DFT results

Ca₃AgC [P-1, triclinic]
functional: r²SCAN
44 component of the elastic stiffness tensor in Voigt notation: 10.9 GPa
55 component of the elastic stiffness tensor in Voigt notation: 13.7 GPa
66 component of the elastic stiffness tensor in Voigt notation: 15.2 GPa
14 component of the elastic stiffness tensor in Voigt notation: -4.5 GPa
15 component of the elastic stiffness tensor in Voigt notation: -3.4 GPa
16 component of the elastic stiffness tensor in Voigt notation: 1.3 GPa

BaMgBiSb [I4/mmm, tetragonal]
functional: r2SCAN+rVV10
real part of the dielectric function at 633 nm: 5.8
optical dielectric constant (imaginary part, 633 nm): 2.7

Cs2TiCl6 [Fm-3m]
functional: r2SCAN+rVV10
Cs-site V_zz: 0.00 ×10²¹ V/m²
Ti-site V_zz: 0.00 ×10²¹ V/m²
Cl-site V_zz: 7.86 ×10²¹ V/m²
EFG asymmetry parameter η at the Cl site: 0.00
magnitude of C_Q(Cl): 15.5 MHz
highest zero-field quadrupole resonance frequency of the Cl nuclei: 7.76 MHz

La₂P₄O₁₃ [C222₁, orthorhombic]
functional: r²SCAN
mean atoms-in-molecules (AIM) basin volume for La: 19.0 Å^3
mean atoms-in-molecules (AIM) basin volume for P: 2.9 Å^3
mean atoms-in-molecules (AIM) basin volume for O: 17.8 Å^3

Cs₂CeFe₂O₆ [R-3m, rhombohedral]
functional: HSE
largest absolute integrated magnetization in any Fe atomic sphere: 3.61 Bohr magnetons
largest absolute integrated magnetization in any O atomic sphere: 0.20 Bohr magnetons

MnAm₆Ge₂S₁₄ [P3, trigonal]
functional: HSE
calculated VBM–CBM gap: 0.64 eV

CaGe₂P₂ [P4₂mc, tetragonal]
functional: r²SCAN
calculated minimum direct band gap: 0.62 eV

LaRhAuAl₂ [P4/nmm, tetragonal]
functional: r²SCAN
mean net atomic charge of La from Bader analysis: 1.61 e
mean net atomic charge of Rh from Bader analysis: -1.95 e
mean net atomic charge of Au from Bader analysis: -2.90 e
mean net atomic charge of Al from Bader analysis: 1.62 e

tau1-Fe₃Al₃Si₂
functional: r²SCAN
mean atoms-in-molecules (AIM) basin volume for Fe: 17.0 Å^3
mean atoms-in-molecules (AIM) basin volume for Al: 6.7 Å^3
mean atoms-in-molecules (AIM) basin volume for Si: 14.4 Å^3

Sm₂Co₃Ge₅ [Ibam, orthorhombic]
functional: r²SCAN
mean atoms-in-molecules (AIM) basin volume for Sm: 17.5 Å^3
mean atoms-in-molecules (AIM) basin volume for Co: 13.9 Å^3
mean atoms-in-molecules (AIM) basin volume for Ge: 17.7 Å^3

ScCuBi₂ [P4/nmm, tetragonal]
functional: r²SCAN
interband contribution to ε_2 at 0.5 eV: 54
interband contribution to ε_2 at 0.75 eV: 30
interband contribution to ε_2 at 1 eV: 32
interband contribution to ε_2 at 1.25 eV: 36
interband contribution to ε_2 at 1.5 eV: 34
interband contribution to ε_2 at 2 eV: 26

Sr₂PtSi₂ [C2/m, monoclinic]
functional: r²SCAN
11 component of the elastic stiffness tensor in Voigt notation: 72.6 GPa
12 component of the elastic stiffness tensor in Voigt notation: 35.3 GPa
13 component of the elastic stiffness tensor in Voigt notation: 35.9 GPa
22 component of the elastic stiffness tensor in Voigt notation: 123 GPa
23 component of the elastic stiffness tensor in Voigt notation: 40.5 GPa
33 component of the elastic stiffness tensor in Voigt notation: 113 GPa

Sc₂Ni₂Rh₄C [I4/mmm, tetragonal]
functional: r²SCAN
mean atoms-in-molecules (AIM) basin volume for Sc: 9.5 Å^3
mean atoms-in-molecules (AIM) basin volume for Ni: 12.3 Å^3
mean atoms-in-molecules (AIM) basin volume for Rh: 16.9 Å^3
mean atoms-in-molecules (AIM) basin volume for C: 7.3 Å^3

Tl3CaPu2Te6 [C2/m]
functional: r2SCAN+rVV10
mean atoms-in-molecules (AIM) basin volume for Tl: 32.1 Å^3
mean atoms-in-molecules (AIM) basin volume for Ca: 15.0 Å^3
mean atoms-in-molecules (AIM) basin volume for Pu: 22.8 Å^3
mean atoms-in-molecules (AIM) basin volume for Te: 43.7 Å^3

Tl₂(SeO₃)₃ [P2₁/c, monoclinic]
functional: r2SCAN+rVV10
electron effective mass: 1.90 mₑ

AgBi₂SnS₅ [Cmc2₁, orthorhombic]
functional: r2SCAN+rVV10
Ag 4d PDOS per atom integrated over occupied states: 9.8
band center ε_4d − E_F of occupied Ag states: -3.71 eV
Bi 6s PDOS per atom integrated over occupied states: 1.9
band center ε_6s − E_F of occupied Bi states: -10.94 eV
Bi 6p PDOS per atom integrated over occupied states: 2.2
Sn 5s PDOS per atom integrated over occupied states: 1.5